Within r²SCAN+rVV10, CsYVS4 in P21/m is found to have a field gradient Vzz (V) of -7.82 ×10²¹ V/m², a field gradient's asymmetry (V) of 0.40, a quadrupole coupling size (V) of 9.83 MHz and a highest NQR line (V) of 2.07 MHz.
Pb2Br3Cl in C2/m was studied in r²SCAN+rVV10, where its field gradient Vzz (Cl) equals -1.02 ×10²¹ V/m², its field gradient's asymmetry (Cl) equals 0.16, its quadrupole coupling size (Cl) equals 2.02 MHz and its highest NQR line (Cl) equals 1.01 MHz.
Within r²SCAN+rVV10, RbCdNpTe₃ in P2₁/m, No. 11 is found to have a field gradient Vzz (Rb) of 1.58 ×10²¹ V/m², a field gradient's asymmetry (Rb) of 0.36, a quadrupole coupling size (Rb) of 5.11 MHz, a highest NQR line (Rb) of 2.61 MHz, a field gradient Vzz (Cd) of -3.74 ×10²¹ V/m² and a field gradient's asymmetry (Cd) of 0.34.
Within r²SCAN+rVV10, Rb₂CeI₄Br₂ in C2/m, No. 12 is found to have a field gradient Vzz (I) of 11.9 ×10²¹ V/m², a field gradient's asymmetry (I) of 0.53, a quadrupole coupling size (I) of 198 MHz, a highest NQR line (I) of 56.6 MHz, a field gradient Vzz (Br) of 7.09 ×10²¹ V/m² and a field gradient's asymmetry (Br) of 0.73.
NbSn₃ in Imm2, No. 44 was studied in r²SCAN, where its field gradient Vzz (Nb) equals 6.94 ×10²¹ V/m², its field gradient's asymmetry (Nb) equals 0.62, its quadrupole coupling size (Nb) equals 53.7 MHz and its highest NQR line (Nb) equals 8.66 MHz.
Ag₂GeSbS₄ in Pmn2₁, No. 31 was studied in r²SCAN, where its field gradient Vzz (Sb) equals -43.2 ×10²¹ V/m², its field gradient's asymmetry (Sb) equals 0.43, its quadrupole coupling size (Sb) equals 568 MHz and its highest NQR line (Sb) equals 165 MHz.
Sr₂Au₄In₅ in Immm, No. 71 was studied in r²SCAN, where its field gradient Vzz (Sr) equals 6.02 ×10²¹ V/m², its field gradient's asymmetry (Sr) equals 0.40, its quadrupole coupling size (Sr) equals 44.4 MHz and its highest NQR line (Sr) equals 7.30 MHz.
K₄LaAc₃Se₈ in R-3m, No. 166 was studied in r²SCAN+rVV10, where its field gradient Vzz (La) equals 3.47 ×10²¹ V/m², its field gradient's asymmetry (La) equals 0.00, its quadrupole coupling size (La) equals 17.3 MHz, its highest NQR line (La) equals 3.70 MHz, its field gradient Vzz (Ac) equals 10.0 ×10²¹ V/m² and its field gradient's asymmetry (Ac) equals 0.21.
Within r²SCAN, W2Pd3Pt4 in C2/m is found to have a field gradient Vzz (W) of 6.64 ×10²¹ V/m² and a field gradient's asymmetry (W) of 0.42.
Within r²SCAN, ZrPd₃Au₄ in Immm, No. 71 is found to have a field gradient Vzz (Zr) of -2.18 ×10²¹ V/m², a field gradient's asymmetry (Zr) of 0.84, a quadrupole coupling size (Zr) of 9.27 MHz and a highest NQR line (Zr) of 2.51 MHz.
Within r²SCAN+U+rVV10, KAgCrBr₆ in P312, No. 149 is found to have a field gradient Vzz (Br) of -24.6 ×10²¹ V/m², a field gradient's asymmetry (Br) of 0.57, a quadrupole coupling size (Br) of 183 MHz and a highest NQR line (Br) of 96.5 MHz.
Within r²SCAN, Sr₂MnPd₄Ge₃ in P-4m2, No. 115 is found to have a field gradient Vzz (Sr) of 1.23 ×10²¹ V/m², a field gradient's asymmetry (Sr) of 0.36, a quadrupole coupling size (Sr) of 9.04 MHz, a highest NQR line (Sr) of 1.49 MHz, a field gradient Vzz (Mn) of 3.20 ×10²¹ V/m² and a field gradient's asymmetry (Mn) of 0.00.
Within r²SCAN, CaYPt2Ga2 in P-3m1 is found to have a field gradient Vzz (Ga) of 16.2 ×10²¹ V/m², a field gradient's asymmetry (Ga) of 0.00, a quadrupole coupling size (Ga) of 66.8 MHz and a highest NQR line (Ga) of 33.4 MHz.
Within r²SCAN+U, Sr₅FeTi₄O₁₅ in C2/m, No. 12 is found to have a field gradient Vzz (Fe) of 1.61 ×10²¹ V/m² and a field gradient's asymmetry (Fe) of 0.09.
Y₂RuRhZn in Imm2, No. 44 was studied in r²SCAN, where its field gradient Vzz (Y) equals -6.23 ×10²¹ V/m², its field gradient's asymmetry (Y) equals 0.68, its field gradient Vzz (Ru) equals -11.8 ×10²¹ V/m², its field gradient's asymmetry (Ru) equals 0.53, its quadrupole coupling size (Ru) equals 132 MHz and its highest NQR line (Ru) equals 37.6 MHz.
Within r²SCAN+rVV10, C₁₂H₁₉Ga in P-1, No. 2 is found to have a field gradient Vzz (Ga) of 36.3 ×10²¹ V/m², a field gradient's asymmetry (Ga) of 0.14, a quadrupole coupling size (Ga) of 150 MHz and a highest NQR line (Ga) of 75.3 MHz.
wurtzite-stannite Cu₂MnSiS₄ was studied in r²SCAN, where its field gradient Vzz (Cu) equals -1.48 ×10²¹ V/m², its field gradient's asymmetry (Cu) equals 0.87, its quadrupole coupling size (Cu) equals 7.86 MHz, its highest NQR line (Cu) equals 4.40 MHz, its field gradient Vzz (Mn) equals 1.92 ×10²¹ V/m² and its field gradient's asymmetry (Mn) equals 0.13.
SrCu₆P₂ in P4/mmm, No. 123 was studied in r²SCAN, where its field gradient Vzz (Sr) equals -1.20 ×10²¹ V/m², its field gradient's asymmetry (Sr) equals 0.00, its quadrupole coupling size (Sr) equals 8.87 MHz, its highest NQR line (Sr) equals 1.48 MHz, its field gradient Vzz (P) equals 4.85 ×10²¹ V/m² and its field gradient's asymmetry (P) equals 0.00.
Within r²SCAN, ZrMn₂GeC in Cmcm, No. 63 is found to have a field gradient Vzz (Zr) of 9.28 ×10²¹ V/m², a field gradient's asymmetry (Zr) of 0.15, a quadrupole coupling size (Zr) of 39.5 MHz, a highest NQR line (Zr) of 11.8 MHz, a field gradient Vzz (Mn) of -5.53 ×10²¹ V/m² and a field gradient's asymmetry (Mn) of 0.77.
Within r²SCAN+U, Ti₂WO₆ in C2/m, No. 12 is found to have a field gradient Vzz (Ti) of 1.41 ×10²¹ V/m², a field gradient's asymmetry (Ti) of 0.55, a quadrupole coupling size (Ti) of 8.42 MHz, a highest NQR line (Ti) of 1.75 MHz, a field gradient Vzz (W) of -18.3 ×10²¹ V/m² and a field gradient's asymmetry (W) of 0.69.
Within r²SCAN+U, CoMnWO₆ in P-31c, No. 163 is found to have a field gradient Vzz (Co) of 8.74 ×10²¹ V/m², a field gradient's asymmetry (Co) of 0.00, a quadrupole coupling size (Co) of 88.7 MHz, a highest NQR line (Co) of 19.0 MHz, a field gradient Vzz (Mn) of -0.45 ×10²¹ V/m² and a field gradient's asymmetry (Mn) of 0.00.
GdBi2O4I in P4/mmm was studied in r²SCAN, where its field gradient Vzz (Gd) equals -4.99 ×10²¹ V/m², its field gradient's asymmetry (Gd) equals 0.00, its quadrupole coupling size (Gd) equals 153 MHz, its highest NQR line (Gd) equals 76.7 MHz, its field gradient Vzz (Bi) equals -19.3 ×10²¹ V/m² and its field gradient's asymmetry (Bi) equals 0.00.
Within r²SCAN, Y5ZrP6 in C2/m is found to have a field gradient Vzz (Zr) of 0.18 ×10²¹ V/m², a field gradient's asymmetry (Zr) of 0.03, a quadrupole coupling size (Zr) of 0.759 MHz and a highest NQR line (Zr) of 0.228 MHz.
Within r²SCAN+rVV10, C₁₈H₂₆N₂O₂₀Yb₂ in P-1, No. 2 is found to have a field gradient Vzz (N) of -8.39 ×10²¹ V/m², a field gradient's asymmetry (N) of 0.20, a quadrupole coupling size (N) of 4.15 MHz and a highest NQR line (N) of 3.32 MHz.